We ran PET-OMAD-S (machine-learned potential) on KSrRhH6 (F-43m) and found that its Voigt–Reuss–Hill shear modulus is 18.28 GPa, its Young's modulus (Voigt–Reuss–Hill average) is 46.43 GPa, its C11 is 59.95 GPa, its C12 is 20.48 GPa, its C44 is 17.37 GPa and its Poisson's ratio (Voigt–Reuss–Hill average) is 0.270.
We ran DFT (PBEsol) on SrMgZrPt2 (I-4m2) and found that its enthalpy of formation is -0.8 eV per atom.
We ran DFT (PBEsol) on CaSn3Se4 (Cmmm) and found that its lowest zone-centre optic mode frequency (negative when imaginary) is 43.98 cm⁻¹.
Measurements on CaO (Fm-3m) find a smallest direct gap of 6.88 eV (NaCl type, single crystal, 2 K, direct gap at X point). When quicklime (CaO) is calculated with HSE06 hybrid DFT, the calculated Eg (direct) is 5.676 eV.
We ran r2SCAN meta-GGA on Ir2RhAl3 (Cmmm) (-2% equibiaxial strain in (001)) (remark: doubtful: the average over energy may be far from the value at the Fermi level itself, and can even change the other way) and found that its mean density of states in a window of roughly ±0.2 eV centred on EF is 0.274 states/eV per atom.
When Pt5Pd (Cmmm) is calculated with DFT (PBEsol) (remark: without LO-TO splitting), the ω_max(Γ) is 206 cm⁻¹.
We ran HISS on Pd4Pt2Ge3 (Amm2) and found that its V/N is 15 Å³/atom.
We ran DFT-LDA on Ta2Co2Ir3Rh (Fmmm) (remark: doubtful: it includes the strain energy of another functional's geometry) and found that its enthalpy of formation is -0.5 eV per atom.
When Hf4PtRh (P4/mmm) is calculated with PET-MAD-S 1.6 (machine-learned potential) (remark: without LO-TO splitting), the ω_max(Γ) is 168 cm⁻¹.
When SrTi2Ir3 (P4/mmm) is calculated with DFT (PBEsol), the mean density of states in a window of roughly ±0.2 eV centred on EF is 0.614 states/eV per atom, the Voigt–Reuss–Hill shear modulus is 68.35 GPa, the Young's modulus (Voigt–Reuss–Hill average) is 177.6 GPa, the C11 is 240.2 GPa, the C12 is 80.03 GPa and the C13 is 104.4 GPa.
We ran HSE06 hybrid DFT on Si4C3Ge (Pmm2) (+1% equibiaxial strain in (001)) and found that its mean density of states in a window of roughly ±0.2 eV centred on EF is 0.076 states/eV per atom and its avg. in-plane stress (+ = tension) is 3.134 GPa.
We ran MACE-MPA-0 (machine-learned potential) on Sr3PdAs4 (Immm) (-1.2% equibiaxial strain in (001)) and found that its strain energy per atom is 1.889 meV atom⁻¹ and its avg. in-plane stress (+ = tension) is -0.946 GPa.
When Y3Sc2AlN6 (P4/mmm) is calculated with DFT (PBEsol), the compression modulus is 185 GPa.
When W3Nb (Ama2) is calculated with DFT (PBEsol), the ρ(300 K) is 31 micro-ohm cm.
We ran SCAN+rVV10 on ZrMoSe2Te2 (P3m1) and found that its V/N is 25 Å³/atom.
When LiLa2AuO2Se2 (P-4m2) is calculated with r2SCAN+D3(BJ)-ATM, the V/N is 19 Å³/atom.
When ScNi5 (F-43m) is calculated with PET-OMat-S (machine-learned potential), the compression modulus is 161 GPa.
We ran optB86b-vdW on SrPdZn4 (P-6m2) and found that its calculated band gap is 0.0 eV.
We ran DFT-LDA on hafnium monosulfide (HfS) (P6_3mc) and found that its enthalpy of formation is -1.2 eV per atom.
When Hf2Sb (I4/mmm) is calculated with HSE06 hybrid DFT (remark: doubtful: it includes the strain energy of another functional's geometry), the enthalpy of formation is -0.5 eV per atom.
When MoPd2 (I4/mmm) is calculated with optB88-vdW, the mean density of states in a window of roughly ±0.2 eV centred on EF is 0.929 states/eV per atom and the average Fermi velocity is 2.031 10⁵ m/s.
We ran PBEsol+DMFT on CrRu2In (R-3m) (remark: not the ground state) and found that its max. long-lived d moment (PM state) is 1.962 μB, its max. d-shell μ_inst is 2.663 μB and its quasiparticle mass enhancement is 2.839.
When Sc6InBi2S3 (C2/m) (keeping the Sc6InGa2S3 lattice) is calculated with r2SCAN+rVV10, the mean density of states in a window of roughly ±0.4 eV centred on EF is 0.539 states/eV per atom.
We ran HSE06 hybrid DFT on Y2AgAuTe (P-6m2) (under an applied pressure of 6 GPa) (remark: without LO-TO splitting) and found that its ω_max(Γ) is 211 cm⁻¹.
We ran WC on BaMg4Ga2Si (P4/mmm) and found that its mean density of states in a window of roughly ±0.2 eV centred on EF is 0.344 states/eV per atom.
When MgY2ScAs (P4/mmm) is calculated with HSE06 hybrid DFT, the C33 is 137.3 GPa, the C44 is 26.70 GPa, the Poisson's ratio (Voigt–Reuss–Hill average) is 0.236, the polycrystalline P-wave velocity is 5.434 km s⁻¹, the aggregate shear-wave velocity VS is 3.196 km s⁻¹ and the Debye temperature from elastic wave velocities is 339.9 K.
When manganese(II) hexafluorotitanate (MnTiF6) (Fm-3m) is calculated with MACE-MPA-0 (machine-learned potential) (remark: without LO-TO splitting), the ω_max(Γ) is 629 cm⁻¹.
When V5Ru (Cmmm) is calculated with r2SCAN meta-GGA, the calculated density is 7.480 g cm⁻³, the mean nearest-neighbour distance is 2.556 Å, the cell parameter a is 4.248 Å, the length of lattice vector b is 12.54 Å, the length of lattice vector c is 2.964 Å and the avg. NN distance at the Ru site (8 neighbors) is 2.579 Å.
We ran r2SCAN+D3(BJ) on H2AlBr5 (P1) and found that its calculated density is 3.240 g cm⁻³, its mean nearest-neighbour distance is 1.837 Å, its cell parameter a is 5.432 Å, its length of lattice vector b is 6.804 Å, its length of lattice vector c is 6.885 Å and its avg. NN distance at the Al site (4 neighbors) is 2.325 Å.
When ZrPt2Ni (P4/mmm) is calculated with SevenNet-l3i5 (machine-learned potential), the C44 is 69.65 GPa, the Poisson's ratio (Voigt–Reuss–Hill average) is 0.357, the polycrystalline P-wave velocity is 4.403 km s⁻¹, the aggregate shear-wave velocity VS is 2.075 km s⁻¹ and the Debye temperature from elastic wave velocities is 278.1 K.
We ran r2SCAN+rVV10 on Co3Zn (P-6m2) and found that its magnetization M is 1.3 μB per atom.
We ran r2SCAN+SOC on Mn2Ge (P6_3/mmc) (+0.5% equibiaxial strain in (0001)) and found that its magnetization M is 2.2 μB per atom.